DFT results

We ran r2SCAN with HSE06 band edges on S replacing O in K3SeO4F [I4/mcm] (remark: further charges may be stable) and found that its 0–0 transition energy for electron capture starting from charge state +1 is 5.00 eV, its relaxation energy E_rel (electron capture, initial charge +1) is 1.61 eV, its average vibrational quantum for electron capture by a centre of charge +1 is 52 meV, its S (Huang–Rhys, lower bound) for e⁻ capture at q = +1 is 31.1, its configuration-coordinate crossing-point barrier for electron capture by the +1 charge state is 1.79 eV and its emission peak energy for radiative electron capture in charge state +1 is 3.39 eV.
We ran r2SCAN with HSE06 band edges on F on O's site in ferroelectric LiNbO3 [R3c] (remark: further charges may be stable) and found that its E_ZPL (hole capture, initial charge 0) is 4.29 eV, its reorganisation energy λ for hole capture by a centre of charge 0 is 0.79 eV, its mean energy of the phonons coupled to hole capture by a centre of charge 0 is 88 meV, its lower bound on the Huang–Rhys factor S for hole capture in charge state 0 is 8.9, its classical activation barrier to radiationless hole capture at a centre of charge 0 is 3.90 eV and its peak emission energy Eem for hole capture at charge 0 (if radiative) is 3.51 eV.
When Zr on La's site in Ba4La3F17 [P1] (site 1a at 0.2 0.89 0.35) is calculated with r2SCAN with HSE06 band edges, the E_ZPL (hole capture, initial charge 0) is 6.38 eV, the reorganisation energy λ for hole capture by a centre of charge 0 is 1.69 eV, the mean energy of the phonons coupled to hole capture by a centre of charge 0 is 50 meV, the lower bound on the Huang–Rhys factor S for hole capture in charge state 0 is 33.7, the classical activation barrier to radiationless hole capture at a centre of charge 0 is 3.26 eV and the peak emission energy Eem for hole capture at charge 0 (if radiative) is 4.69 eV.
We ran r2SCAN+rVV10 with HSE06 band edges on a S self-interstitial in Hg3Rb2S4 [Ibam] and found that its 0–0 transition energy for electron capture starting from charge state +2 is 1.75 eV and its relaxation energy E_rel (electron capture, initial charge +2) is 1.21 eV.